Compound; Symmetry; Case; Theory; Computed smallest direct gap [eV]
tetragonal InGaAl2N4; P-42m; under biaxial strain of +0.5% in the (001) plane; r2SCAN+D3(BJ); 2.425